the aqueous equilibrium C6H6O2 ⇌ C6H5O2⁻ + H⁺, ligand, in any protonation state: catecholate
functional: PBE0-D3(BJ)/SMD//B3LYP-D4 with 12 explicit outer waters
remark: the method's mean absolute error on like measurements is 1.6 log units
pKa (25 °C): 7.6

gas-phase reaction CH3CH2SH + cyclo[CH2SiH2CH2SiH2] → CH3CH2SSiH2CH2SiH2CH3, second reactant: a molecular model of a carbosilane ring of two Si; surface modeled: a low-k organosilicate
functional: ωB97X-D3(BJ)
product Hirshfeld net charge on the reaction-site Si: 0.29 e

near-interface C dangling bond (top-layer C_Si, three C–C back bonds) in model 4 of polar-face 4H-SiC/SiO2, 0.9 Å into the 4H-SiC from interface 1, the Si face, (0001), of 4H-SiC against SiO2, total charge 0, reaction: C• + H2 → C-H + H
functional: r2SCAN
remark: one path at one site in one model; the same calculation in HSE06 missed its lab check
energy change from the isolated neutral dangling bond and gaseous H2 to the initial state: 0.11 eV
TS energy referenced to the separated reactants, neutral dangling bond and gas-phase H2: 0.68 eV
energy change from the isolated neutral dangling bond and gaseous H2 to the final state: 0.57 eV
reaction energy ΔEr with non-interacting reactants and non-interacting products: 0.61 eV

Zn on W's site in amorphous W2N, mean over sites
functional: PBEsol on r2SCAN geometries
remark: not checked against measurements; a learned potential made the glass; sites were chosen for an easy hop of the host's atom
defect-pair binding energy with a neighbouring V_W (positive: attractive, negative: repulsive): 0.05 eV